Task: estimate the r²SCAN result for tetragonal Ba2Rh3PdSn4 in P-4m2, no. 115.
Answer: bulk over shear modulus 6.94, transverse sound speed 1.24 km/s, mean sound speed 1.41 km/s and Debye temperature 146 K

Q: What does r²SCAN give for recoil-free γ-ray resonance absorption by iridium-193 in trigonal SrSnIrO6 in P-31c, no. 163?
A: The quadrupole splitting (Ir) is 0.34 mm/s, the field gradient Vzz (Ir) is 2.16 ×10²¹ V/m² and the field gradient's asymmetry (Ir) is 0.37.

Q: What does r²SCAN give for LiNi2AtO6 in R3?
A: The Curie temperature is 165 K, the mean field temperature is 228 K, the Curie Weiss temperature is -246 K and the magnon bandwidth is 69 meV.

Q: What does r²SCAN give for recoil-free γ-ray resonance absorption by gold-197 in orthorhombic SrAg3Au in Cmcm, no. 63?
A: The quadrupole splitting (Au) is -2.83 mm/s, the field gradient Vzz (Au) is -26.6 ×10²¹ V/m² and the field gradient's asymmetry (Au) is 0.00.